Simulation summary

Pd diffusion along the Σ7 (321)[-111] symmetric tilt grain boundary in fcc Au / RPBE (remark: the same calculation in r2SCAN missed its lab check; may depend on the cell's width) / Em(Pd_Au–V_Au) along [1-45]: 0.60 eV / migration activation energy Em of interstitial(cy) Pd parallel to [-111]: 0.53 eV